Formula	Symmetry	System	Method	Remark	Result
YSc2N3 (100)	P4/nmm, #129	9.8 Å film	GGA-PBEsol	-	calculated smallest valence-to-conduction band gap at the same k-point 0.610 eV
SnNi2S3	P-3m1, #164	-	PBEsol+DMFT	-	calculated bandgap 0.00 eV
Ta4Ga2C	-	thin film exposing the (100) face, about 7 Å thick (on the ordered crystal's own axes), with Ti for the outermost Ta	GGA-PBEsol	-	near-Fermi-level density of states (DOS, window half-width ≈ 0.2 eV) 0.728 states/eV per atom
Pd6Ag5Bi	Cmmm, #65	-	optB88-vdW	-	near-Fermi-level density of states (DOS, window half-width ≈ 0.4 eV) 0.335 states/eV per atom
LaYGa2O6	R32, #155	-	DFT-LDA	-	V/N 11.1 A^3/atom
Ca8RhAg2	C2/m, #12	-	PET-OMat-S (machine-learned potential)	-	bulk modulus B 26 GPa
Ba4SiGe (11-20)	R-3m, #166	13.9 Å film	r²SCAN	-	electron work function 2.36 eV
NiAgIn2 (010)	Imm2, #44	10.8 Å film	HSE	doubtful: the cell's symmetry or starting geometry may have kept it from a lower structure	electron work function 4.17 eV
SrAuSbSe3	P21/m, #11	Y replacing Sr, 1 in 4	r2SCAN+SOC	-	near-Fermi-level density of states (DOS, window half-width ≈ 0.4 eV) 0.154 states/eV per atom
YIn7	Fm-3m, #225	neutral In-site vacancy (next to 10 In and 2 Y), 32-atom cell	r2SCAN+D3(BJ)	-	near-Fermi-level density of states (DOS, window half-width ≈ 0.4 eV) 0.478 states/eV per atom
Cd4ZnO5	R3m, #160	Ga replacing Zn, 1 in 4	r2SCAN+rVV10	-	calculated E_LUMO − E_HOMO 0.000 eV
antifluorite dimagnesium silicide	-	Nb replacing Mg, 3.85% Nb	r²SCAN	doubtful: the moment doesn't fit the electron count, so bands are partly filled on this k-mesh	total magnetic moment per cell 2.253 μB; largest atomic spin magnetic moment 1.109 μB
Pb3Sn2Se5	Immm, #71	-	HSE	-	calculated smallest valence-to-conduction band gap at the same k-point 0.262 eV
Ti6InSb2 (10-10)	P-62m, #189	6.3 Å film	r²SCAN	-	surface formation energy 1.64 J m-2
Hf2TiMoSi2	P21/m	-	TASK	-	near-Fermi-level density of states (DOS, window half-width ≈ 0.4 eV) 0.544 states/eV per atom
sodium tetrathiotantalate (100)	I-42m, #121	12.3 Å film	HISS	-	electron affinity (EA) 2.95 eV